SrLaGa3 (Cmcm)
functional: r²SCAN
remark: metallic, and in good metals electrons carry most of the heat
bulk over shear modulus: 1.31
longitudinal sound speed: 4.21 km/s
transverse sound speed: 2.59 km/s
mean sound speed: 2.86 km/s
Debye temperature: 285 K
minimum lattice thermal conductivity: 0.58 W/(m K)

K$_2$CuTaS$_4$ (#70)
functional: r2SCAN+rVV10
bulk over shear modulus: 2.08
longitudinal sound speed: 3.34 km/s
transverse sound speed: 1.81 km/s
mean sound speed: 2.02 km/s
Debye temperature: 204 K
minimum lattice thermal conductivity: 0.45 W/(m K)